Simulation summary

Calculations on the chlorine-on-oxygen substitutional defect in InGaZnO4 (amorphous, 270 K/ps cooling) with HSE06 (relaxed in HSE06) (remark: a learned potential made the glass; not checked against measurements; the sites that gave a value needn't be typical) yield a site-to-site spread (1σ) in the reaction energy of filling V_O from ½Cl2 (empty q = 0, filled q = +1, E_F at the CBM) of 0.52 eV and a site-to-site spread (1σ) in the reaction energy of filling V_O from ½Cl2 (empty q = +2, filled q = +1, E_F at the CBM) of 1.00 eV.
Calculations on a Zn atom (neighbours O at 1.95, 2.00 and 2.05 Å; H at 1.69 Å; nearest metal Zn at 2.93 Å; 1.69 Å from the defect) at interstitial H (charge -1; as H on metal; nearest metals Zn at 1.7 Å, In at 1.9 Å, Zn at 2.6 Å, Zn at 2.8 Å and Zn at 3.2 Å) in amorphous In-Zn oxide (In:Zn = 1:3) with LAK ΔSCF on r²SCAN geometries (remark: not checked against measurements; a learned potential made the glass; usually not the lowest form at this charge; without the cell's charged background, about 0.2 eV higher per unit of positive charge) yield a ΔBE(Zn 2p) relative to the Zn mean in the defect-free film of -0.09 eV.
With ωB97X-D3(BJ), we obtain for gaseous P(OMe)⁺ (doublet, cation of: methoxophosphorus) a Hirshfeld charge of the phosphorus atom of 0.72 e, a methoxy group Hirshfeld charge q(OMe) of 0.28 e, an unpaired spin population on phosphorus from Hirshfeld analysis of 0.86 and a Hirshfeld spin population of the methoxide ligand of 0.14.
With PBEsol (partly with r²SCAN force constants) + T-matrix, we obtain for Sb_Ga in zinc-blende gallium monoarsenide (q = +1, 1 unpaired spin) (remark: not checked against measurements; the defect's scattering is probably a little low; a weak resonance can come from the cell's size; leaves out scattering by the defect's spin or reorientation; from a small supercell, whose images affect the defect strongly) a resonance frequency for phonon scattering of 1.4 THz.